At the HSE06 ΔSCF on r2SCAN geometries level, a Zn atom (neighbours O at 1.91, 1.96, 1.98 and 1.99 Å; nearest metal Zn at 2.71 Å; 2.54 Å from the defect) at interstitial H (charge +1; as a hydroxyl; nearest metals Zn at 2.5 Å, Zn at 2.5 Å, Zn at 2.6 Å, Ga at 3.1 Å and In at 3.6 Å) in amorphous indium gallium zinc oxide with an atomic ratio of In:Ga:Zn = 1:3:6 (remark: not checked against measurements; a learned potential made the glass; includes a lasting rearrangement of the glass; without the cell's charged background, about 0.2 eV higher per unit of positive charge) shows a zinc 2p core-level binding energy minus its mean value in the film without defects of 0.47 eV.

At the HSE06 ΔSCF on r2SCAN geometries level, a Zn atom (with a share of the trapped electrons; neighbours O at 1.91, 2.01 and 2.07 Å; nearest metal In at 2.54 Å; 3.07 Å from the defect) at interstitial H (charge -1; as a hydroxyl; nearest metals Zn at 2.3 Å, Zn at 2.4 Å, Zn at 2.5 Å, Zn at 2.6 Å and In at 2.8 Å) in amorphous indium gallium zinc oxide with an atomic ratio of In:Ga:Zn = 2:1:3 (remark: not checked against measurements; a learned potential made the glass; metals trap two of the electrons, and in HSE06 such forms are almost never as stable as charge +1; includes a lasting rearrangement of the glass; without the cell's charged background, about 0.2 eV higher per unit of positive charge) shows a zinc 2p core-level binding energy minus its mean value in the film without defects of -0.07 eV.

At the r2SCAN ΔSCF level, a Zn atom (with a share of the trapped electrons; neighbours O at 1.96, 1.99 and 2.00 Å; nearest metal Zn at 2.72 Å; 3.24 Å from the defect) at an O vacancy holding one H (charge -1; as H on metal; the missing O was bonded to 2 In and 2 Zn; nearest metals Zn at 1.9 Å, In at 2.1 Å, In at 2.3 Å, Zn at 2.7 Å and Zn at 3.2 Å) in amorphous InZnO_x (In/Zn = 1/2) (remark: not checked against measurements; a learned potential made the glass; it may ionize in a larger cell; metals trap two of the electrons, and in HSE06 such forms are almost never as stable as charge +1; without the cell's charged background, about 0.2 eV higher per unit of positive charge) shows a zinc 2p core-level binding energy minus its mean value in the film without defects of -0.45 eV.

At the r2SCAN ΔSCF level, a Zn atom (neighbours O at 1.92, 1.95 and 2.06 Å; H at 1.59 Å; nearest metal Zn at 2.82 Å; 1.59 Å from the defect) at interstitial H (charge -1; as H on metal; nearest metals Zn at 1.6 Å, Zn at 1.7 Å, Ga at 2.5 Å, Zn at 2.9 Å and Zn at 2.9 Å) in amorphous GaZnO_x (Ga/Zn = 1/2) (remark: not checked against measurements; a learned potential made the glass; usually not the lowest form at this charge; includes a lasting rearrangement of the glass; without the cell's charged background, about 0.2 eV higher per unit of positive charge) shows a zinc 2p core-level binding energy minus its mean value in the film without defects of -0.19 eV.

At the LAK ΔSCF on r2SCAN geometries level, a Zn atom (neighbours O at 1.97, 2.00 and 2.03 Å; H at 1.62 Å; nearest metal Zn at 2.70 Å; 1.62 Å from the defect) at an O vacancy holding one H (charge -1; as H on metal; the missing O was bonded to 2 In and 2 Zn; nearest metals Zn at 2.1 Å, Zn at 2.2 Å, In at 2.5 Å, In at 2.5 Å and In at 3.2 Å) in amorphous InZnO_x (In/Zn = 2/1) (remark: not checked against measurements; a learned potential made the glass; the structure isn't a minimum in HSE06; it may ionize in a larger cell; metals trap two of the electrons, and in HSE06 such forms are almost never as stable as charge +1; includes a lasting rearrangement of the glass; without the cell's charged background, about 0.2 eV higher per unit of positive charge) shows a zinc 2p core-level binding energy minus its mean value in the film without defects of 0.36 eV.

At the r2SCAN ΔSCF level, the metal atom (of those within 4 Å) whose 1s level changes most at an O vacancy (charge +2) in amorphous indium gallium zinc oxide with an atomic ratio of In:Ga:Zn = 1:3:2 (remark: not checked against measurements; a learned potential made the glass; without the cell's charged background, about 0.2 eV higher per unit of positive charge; some sites include a lasting rearrangement of the glass) shows a mean shift in Zn 2p core-electron binding energy (ΔCEBE) across 13 sites where the atom is zinc, measured from that element's average in the defect-free film of 0.32 eV, a min. ΔBE(Zn 2p) (13 Zn sites, vs. mean Zn BE of the defect-free film) of -0.57 eV, a ΔBE(Zn 2p) relative to the Zn mean in the defect-free film (max of 13 Zn sites) of 1.22 eV, an average Zn 2p binding energy shift of the 4 Zn atoms coordinated by 3 O, with respect to the Zn average in the defect-free film of 0.79 eV and an average Zn 2p binding energy shift of the 7 Zn atoms coordinated by 4 O, with respect to the Zn average in the defect-free film of 0.04 eV.

At the r2SCAN ΔSCF level, a Zn atom (neighbours O at 1.84, 1.89 and 1.98 Å; nearest metal In at 3.09 Å; 2.76 Å from the defect) at an O vacancy (charge +2; the missing O was bonded to 2 In and 1 Zn; nearest metals In at 2.3 Å, Zn at 2.6 Å, Zn at 2.8 Å, In at 2.9 Å and Zn at 3.2 Å) in amorphous In-Ga-Zn oxide (In:Ga:Zn = 2:1:2) (remark: not checked against measurements; a learned potential made the glass; without the cell's charged background, about 0.2 eV higher per unit of positive charge) shows a zinc 2p core-level binding energy minus its mean value in the film without defects of 0.93 eV.

According to r2SCAN ΔSCF, the nearest metal to an H on metal at an O vacancy holding two H (charge +2) in amorphous InZnO_x (In/Zn = 1/3) (remark: not checked against measurements; a learned potential made the glass; without the cell's charged background, about 0.2 eV higher per unit of positive charge) has a mean shift in Zn 2p core-electron binding energy (ΔCEBE) across 5 sites where the atom is zinc, measured from that element's average in the defect-free film of 0.53 eV, a min. ΔBE(Zn 2p) (5 Zn sites, vs. mean Zn BE of the defect-free film) of 0.25 eV and a ΔBE(Zn 2p) relative to the Zn mean in the defect-free film (max of 5 Zn sites) of 0.91 eV.